Simulation summary

compound & case & method & remark & ΔE$_B$(In 1s, initial state) with respect to the pristine-film In average [eV] & initial-state In 1s core-level binding energy shift relative to the same atom in the defect-free structure [eV] \\
\hline
amorphous-phase In$_2$O$_3$ & In atom (bonded to 6 O; 3.53 Å from the defect) at interstitial H (charge +1; as a hydroxyl; nearest metals In at 2.6 Å, In at 2.6 Å, In at 2.8 Å, In at 2.8 Å and In at 3.5 Å) & r2SCAN & not checked against measurements; a learned potential made the glass; without the cell's charged background, about 0.2 eV higher per unit of positive charge; with the core hole its sign may differ & -0.04 & -0.04 \\
amorphous In-Ga-Zn oxide (In:Ga:Zn = 2:1:1) & In atom (bonded to 6 O; 3.75 Å from the defect) at an O vacancy holding two H (charge +2; as one H on metal and a hydroxyl; the missing O was bonded to 3 In; nearest metals In at 1.9 Å, In at 2.1 Å, In at 2.3 Å, In at 3.1 Å and Ga at 3.3 Å) & r2SCAN & not checked against measurements; a learned potential made the glass; without the cell's charged background, about 0.2 eV higher per unit of positive charge; with the core hole its sign may differ & -0.29 & 0.31 \\